Calculated properties

PI3 in #173
functional: r²SCAN
electronic permittivity: 5.18